Calculated properties

| Compound | Space group | Case | Method | Result |
|---|---|---|---|---|
| alpha-gallium nitride | - | interstitial Na (Na_i), net charge +1 e | GGA-PBEsol | on-site force constant of Na along the softest direction 11.6 eV/Å²; intermediate principal value of the onsite force-constant tensor Φ_ii of the sodium atom 17.1 eV/Å²; Na self-force constant along the stiffest principal axis 17.1 eV/Å² |
| ZB indium phosphide | - | interstitial Na (Na_i), net charge +1 e | HSE | direction-independent on-site spring constant k of sodium 5.7 eV/Å² |
| aluminum antimonide (AlSb) | F-43m, No. 216 | Na substitutional on Al (Na_Al), net charge -2 e | r²SCAN | on-site force constant of Na along the softest direction 4.0 eV/Å²; intermediate principal value of the onsite force-constant tensor Φ_ii of the sodium atom 4.0 eV/Å²; Na self-force constant along the stiffest principal axis 4.1 eV/Å² |